Within optB88-vdW//rev-vdW-DF2, the loss of one Cl atom from adsorbed BH2Cl to the Mo(110) surface, leaving BH2* and Cl* (remark: the same calculation in rev-vdW-DF2 missed its lab check; the saddle has no imaginary mode on a rigid slab) is found to have an ETS − EIS, with the adsorbed reactant as initial state of 0.14 eV and a transition-state energy referenced to the vapor-phase reactant of -2.47 eV.
the reaction Ru(EtCp)(dmpd)* → Ru(EtCp)* + dmpd* on Ru(0001) precovered with 1.3 dmpd per nm² (1.59 nm² cell, dmpd: 2,4-dimethylpentadienyl) was studied in rev-vdW-DF2 (remark: this method missed its lab check on clean surfaces' barriers; only an estimate, as no saddle converged), where its ETS − EIS, with the adsorbed reactant as initial state equals 1.08 eV.